First-principles data

interstitial H in a TiN(111)/a-HfO$_2$/TiN(111) stack with an excess of 5.2 O per nm², 0.9 Å from the outermost atomic plane of the electrode at interface 1, 8.6×10¹³ cm⁻² by DFT (PBEsol) (remark: one site in one model; includes a wider rearrangement of the stack; the oxide holds a little charge at the Fermi level; only its sign was checked against measurements) -> change in electron barrier height, ΔΦ$_B$,n (positive = higher EWF) 0.18 eV
F on N's site in a stack of monoclinic ZrO2(010) between TiN(001) electrodes with 5.5 more O per nm², in the electrode's outer plane at interface 1, at a site bonded to 5 Ti, 9.2×10¹³ per cm² by DFT (PBEsol) (remark: one site in one model; only its sign was checked against measurements) -> change in electron barrier height, ΔΦ$_B$,n (positive = higher EWF) -0.04 eV
interstitial O in a stack of orthorhombic Hf0.5Zr0.5O2 between TiN(111) electrodes with 5.6 more O per nm², 1.2 Å from the electrode's outer plane at interface 1, 6.3×10¹³ per cm² by HSE06 hybrid DFT (remark: one site in one model; the defect moves or rebonds away from this site; run without spin; only its sign was checked against measurements) -> change in electron barrier height, ΔΦ$_B$,n (positive = higher EWF) -0.01 eV
W vacancy in a stack of monoclinic HfO2(010) between W(110) electrodes with 5.6 more O per nm², at interface 1 in the electrode's terminating plane, bound to 1 O + 10 W, defect density 9.4×10¹³ per cm² by HSE06 hybrid DFT (remark: one site in one model; only its sign was checked against measurements) -> change in electron barrier height, ΔΦ$_B$,n (positive = higher EWF) -0.13 eV